{"compound": "delta-AuSn", "space_group": "P63/mmc", "method": "GGA-PBE", "electronic density of states near the Fermi level (within about 0.2 eV) [states/eV per atom]": 0.334, "⟨vF⟩ [10⁵ m/s]": 11.29}
{"compound": "ordered In0.5Al0.5N", "space_group": "I-42d", "system": "neutral antisite aluminum on the indium sublattice, vs. pure elements, 32 atoms/cell", "method": "LDA", "formation energy E_f [eV]": -2.6}
{"compound": "BiInSe3", "space_group": "P2_1/m", "system": "two-dimensional (2D) nanosheet, N = 2 layers", "method": "PBE+D3(BJ)", "energy of cleavage [J/m2]": 0.4}
{"compound": "Sr2LaFeO6", "space_group": "R-3", "system": "substitutional barium impurity at the strontium site, 1 in every 6 substituted", "method": "LDA", "remark": "doubtful: it includes the strain energy of another functional's geometry", "energy of substitution [eV]": 0.0}
{"compound": "(111)-oriented L12 Fe3Ge surface", "system": "4.2 Å thick", "method": "GGA-PBE", "electronic density of states near the Fermi level (within about 0.2 eV) [states/eV per atom]": 1.065, "spin polarization near the Fermi level [%]": -51.78, "maximum site-projected spin moment [μB]": 2.325}
{"compound": "AgCuIn4", "space_group": "I422", "method": "GGA-PBEsol", "remark": "without LO-TO splitting", "highest-frequency Γ mode without LO–TO splitting [cm^-1]": 196}
{"compound": "CrAlO2Cl2", "space_group": "Pmm2", "system": "substitutional manganese impurity at the chromium site, 1 in every 4 substituted", "method": "vdW-DF-C09", "total spin magnetic moment of the cell [μB]": 13, "maximum site-projected spin moment [μB]": 3.806}
{"compound": "vanadium(IV) sulfide (VS2)", "space_group": "P-3m1", "system": "two-dimensional (2D) nanosheet, N = 3 layers", "method": "LDA", "energy of cleavage [J/m2]": 0.3}
{"compound": "NbW2MoS8", "space_group": "P-6m2", "system": "neutral niobium self-interstitial, 36-site supercell", "method": "r2SCAN+D3(BJ)", "maximum host-atom displacement Δr_max [Å]": 1.414}
{"compound": "Sr4MgZnB4O12", "space_group": "C2/m", "method": "MACE-MPA-0+D3(BJ) (machine-learned potential)", "VRH shear modulus G [GPa]": 51.97, "VRH Young's modulus [GPa]": 134.3, "Γ-point frequency of the computational cell's topmost phonon branch [cm^-1]": 1301, "mixing enthalpy with respect to C2/m Sr2MgB2O6 and C2/m Sr2ZnB2O6 [meV per atom]": 1.139, "Poisson's ratio (Voigt–Reuss–Hill average)": 0.293, "aggregate compressional wave velocity VP [km s⁻¹]": 6.342}
{"compound": "(100)-oriented Ga3As2Bi surface", "space_group": "I-4m2", "system": "8.5 Å thick", "method": "GGA-PBE", "mean nearest-neighbour distance [Å]": 2.531, "slab thickness between the outermost nuclei [Å]": 7.010, "closest atom–atom distance [Å]": 2.461}
{"compound": "InCu7O4", "space_group": "P2/m", "system": "neutral copper vacancy (site 4 of 4), 24-site supercell", "method": "GGA-PBE", "remark": "doubtful", "total spin magnetic moment of the cell [μB]": 0.001, "maximum site-projected spin moment [μB]": 0.000}